r²SCAN predicts that interstitial H in amorphous InGaZnO4 of low density (4.75 g/cm³) (charge -1, with H bonded to Ga at 1.56 Å, and 2.71 Å from the nearest O) (remark: a learned potential made the glass; this method's wavenumbers just missed their lab check) has a highest-frequency H vibrational mode (harmonic) of 1919 cm-1 and a net Bader charge of H of -0.40 e.